r²SCAN predicts that Li2CuSiO4 (space group #121) has a theoretical density of 3.53 g/cm3 and a cohesive energy of 5.08 eV/atom.

r²SCAN predicts that TaC (space group #194) has a theoretical density of 14.26 g/cm3, a cohesive energy of 8.45 eV/atom and a density of states at the Fermi level of 0.24 per eV per atom. In experiments on TaC (B1, Fm-3m), the cohesive energy is 1635 kJ/mol, or 8.473 eV per atom. In experiments on TaC (fcc, Fm-3m), the density is 14.5 g/cm³.

r²SCAN gives Sc4CF6 (space group P42/nmc) a theoretical density of 3.59 g/cm3, a decomposition energy (negative if stable) of 113 meV atom⁻¹ and a cohesive energy of 5.81 eV/atom.

r²SCAN predicts that RbMn2PPo (space group #107) has a theoretical density of 5.21 g/cm3, a decomposition energy (negative if stable) of 53 meV atom⁻¹ and a cohesive energy of 3.23 eV/atom.

r2SCAN+rVV10 predicts that AgSbBr4 (space group I-4m2) has a theoretical density of 4.98 g/cm3 and a cohesive energy of 2.50 eV/atom.

r2SCAN+rVV10 gives Tl2PdI4Cl2 (space group #7) a theoretical density of 6.19 g/cm3, a decomposition energy (negative if stable) of 31 meV atom⁻¹ and a cohesive energy of 2.56 eV/atom.

GGA-PBE gives PtGaSi (space group #216) a theoretical density of 9.44 g/cm3, a decomposition energy (negative if stable) of 1 meV atom⁻¹, a cohesive energy of 4.75 eV/atom and a density of states at the Fermi level of 0.34 per eV per atom.

GGA-PBE gives CsGeF5 (space group C2221) a theoretical density of 3.72 g/cm3 and a cohesive energy of 4.10 eV/atom.

GGA-PBE gives HoSI (space group #166) a theoretical density of 5.24 g/cm3 and a decomposition energy (negative if stable) of 36 meV atom⁻¹.

r2SCAN+rVV10 predicts that KInTe2 (space group #122) has a theoretical density of 4.36 g/cm3 and a cohesive energy of 2.95 eV/atom.

GGA-PBE predicts that Na4TiO4 (space group P-1) has a theoretical density of 2.66 g/cm3, a decomposition energy (negative if stable) of 100 meV atom⁻¹ and a cohesive energy of 4.48 eV/atom.

r²SCAN predicts that Co2V3O10 (space group C2/m) has a theoretical density of 5.25 g/cm3 and a cohesive energy of 5.49 eV/atom.

r²SCAN predicts that Na2TiO3 (space group Cmc21) has a theoretical density of 2.72 g/cm3, a decomposition energy (negative if stable) of 34 meV atom⁻¹ and a cohesive energy of 5.19 eV/atom. In the lab, Na2TiO3 (phase not stated) shows a density of 3.19 g/cm³.

GGA-PBE predicts that half-Heusler TiNiSb has a theoretical density of 7.19 g/cm3, a decomposition energy (negative if stable) of -36 meV atom⁻¹, a cohesive energy of 4.74 eV/atom and a density of states at the Fermi level of 1.11 per eV per atom.

r²SCAN predicts that GdRh6Sb4 (space group #187) has a theoretical density of 10.51 g/cm3, a cohesive energy of 4.89 eV/atom and a density of states at the Fermi level of 0.50 per eV per atom.

GGA-PBE gives Mn2Co3Ge (space group P63/mmc) a theoretical density of 8.17 g/cm3, a decomposition energy (negative if stable) of 140 meV atom⁻¹, a cohesive energy of 4.45 eV/atom and a density of states at the Fermi level of 0.94 per eV per atom.

r²SCAN gives Ca2MgAg (space group #225) a theoretical density of 3.16 g/cm3, a decomposition energy (negative if stable) of 95 meV atom⁻¹, a cohesive energy of 2.31 eV/atom and a density of states at the Fermi level of 0.85 per eV per atom.

r²SCAN gives Ag2ScVS4 (space group #12) a theoretical density of 4.29 g/cm3, a decomposition energy (negative if stable) of 31 meV atom⁻¹ and a cohesive energy of 4.37 eV/atom.

r²SCAN predicts that Co2FeO4 (space group #227) has a theoretical density of 5.67 g/cm3, a decomposition energy (negative if stable) of 53 meV atom⁻¹, a cohesive energy of 5.04 eV/atom and a density of states at the Fermi level of 0.51 per eV per atom.

r2SCAN+rVV10 gives TlC4Br (space group Immm) a theoretical density of 5.27 g/cm3, a decomposition energy (negative if stable) of 24 meV atom⁻¹, a cohesive energy of 6.07 eV/atom and a density of states at the Fermi level of 0.00 per eV per atom.

rev-vdW-DF2 predicts that LiHfPtIn (space group #216) has a theoretical density of 12.16 g/cm3 and a decomposition energy (negative if stable) of -5 meV atom⁻¹.

r2SCAN+rVV10 predicts that rock-salt HgTe has a theoretical density of 9.87 g/cm3, a decomposition energy (negative if stable) of 92 meV atom⁻¹, a cohesive energy of 1.69 eV/atom and a density of states at the Fermi level of 0.60 per eV per atom. Experiment gives HgTe (F-43m) a cohesive energy of 1.64 eV per atom. Experiment gives HgTe (zincblende, F-43m) a density of 8.08 g/cm³.

r²SCAN predicts that Tl4(OCN)Cl3 (space group P4mm) has a theoretical density of 6.50 g/cm3, a decomposition energy (negative if stable) of 45 meV atom⁻¹ and a cohesive energy of 3.66 eV/atom.

r2SCAN+rVV10 gives ZnIn2S4 (space group #166) (non-spin-polarized) a theoretical density of 4.31 g/cm3, a cohesive energy of 3.48 eV/atom and a density of states at the Fermi level of 0.077 per eV per atom. As measured, ZnIn2S4 ((III)a layered polytype, R3m) has a density of 4.38 g/cm³.

r2SCAN+rVV10 predicts that NaAs4O6Cl (space group #191) has a theoretical density of 3.72 g/cm3 and a cohesive energy of 4.04 eV/atom.

GGA-PBE predicts that Ni2ZnGa2Sb (space group P-3m1) has a theoretical density of 7.02 g/cm3, a decomposition energy (negative if stable) of 53 meV atom⁻¹, a cohesive energy of 3.35 eV/atom and a density of states at the Fermi level of 0.38 per eV per atom.

r2SCAN+rVV10 gives MnFe2Cl7 (space group #1) a theoretical density of 3.26 g/cm3, a decomposition energy (negative if stable) of -4 meV atom⁻¹, a cohesive energy of 3.56 eV/atom and a density of states at the Fermi level of 0.46 per eV per atom.

r2SCAN+rVV10 predicts that ordered ZrBr2.5Cl0.5 (space group #38) has a theoretical density of 4.26 g/cm3, a decomposition energy (negative if stable) of 2 meV atom⁻¹ and a cohesive energy of 4.26 eV/atom.

r²SCAN gives Rh2HfIn (space group Fm-3m) a theoretical density of 12.44 g/cm3, a decomposition energy (negative if stable) of 24 meV atom⁻¹, a cohesive energy of 5.77 eV/atom and a density of states at the Fermi level of 0.66 per eV per atom.

r²SCAN predicts that YFe2B2 (space group #139) has a theoretical density of 6.19 g/cm3, a cohesive energy of 5.51 eV/atom and a density of states at the Fermi level of 0.33 per eV per atom.

r2SCAN+rVV10 gives Cs2TeO4 (space group Pnma) a theoretical density of 4.73 g/cm3, a decomposition energy (negative if stable) of -93 meV atom⁻¹ and a cohesive energy of 3.79 eV/atom.

GGA-PBE predicts that BaCu2Te2 (space group I4/mmm) has a theoretical density of 6.59 g/cm3, a decomposition energy (negative if stable) of 70 meV atom⁻¹ and a cohesive energy of 3.44 eV/atom.